DFT results

r²SCAN+rVV10 predicts that WMoSe2S2 (Pm, monoclinic) has a ρ of 7.20 g cm⁻³ and a formation energy ΔEcp relative to the most competing phases of 21 meV per atom.